Computed values

At the ωB97M-V//ωB97X-D3(BJ) level, the WCl₂Br + Br⁻ channel of DEA to gaseous WCl₂Br₂ (remark: not checked against measurements) shows a thermochemical threshold energy at 0 K of -0.11 eV.